Simulation summary

monoclinic hafnia in P2₁/c, no. 14, V(O)-F(O) complex, charge -2, spin 1/2, on the O site with 4 Hf at a mean 2.20 Å and the O site with 3 Hf at a mean 2.08 Å, about C1 symmetry, nucleus: O with 3 Hf at 2.02 to 2.11 Å, 3.63 Å from the atom with the most spin by r²SCAN on HSE06 geometries (remark: in a test radical the isotropic part was over 25% off the all-electron value) => isotropic hyperfine parameter a for ¹⁷O -8.50 MHz, electron–nuclear dipolar coupling constant T for ¹⁷O (A∥ = A_iso + 2T) -2.08 MHz
quartz (silica) in P3₂21, no. 154, Fe(Si), charge +1, spin 3/2, about C2 symmetry, nucleus: O with 1 Si at 1.66 Å and 1 Fe at 1.69 Å, 1.69 Å from the atom with the most spin, mean of 2 alike by HSE06 => isotropic hyperfine parameter a for ¹⁷O -28.0 MHz, electron–nuclear dipolar coupling constant T for ¹⁷O (A∥ = A_iso + 2T) 6.69 MHz, nuclear quadrupole coupling constant of ¹⁷O -4.16 MHz, quadrupolar asymmetry parameter ηQ 0.33, local spin population from Voronoi analysis 0.133 electrons, integrated s spin density inside the atomic PAW sphere 0.010 electrons